Simulation summary

formula  system  theory  remark  removal energy (at the easiest site found, with any ligands taken from the surface) [eV]
hydroxyl-covered β-Ga₂O₃(010) (terminal OH: 5.8/nm², bridging OH: 5.8/nm²) after an uptake of 4.4 HCl/nm²  removal of one surface atom as H2O(g), 1.37 nm² slab cell  r2SCAN+rVV10  not checked against measurements; an upper bound  0.70
H-adsorbed Cu(100) (θ = 1.0 H/nm², initially adsorbate-free surface)  removal of one surface atom as CuH(g), 1.01 nm² slab cell  rev-vdW-DF2//r2SCAN+rVV10  not checked against measurements; an upper bound  3.60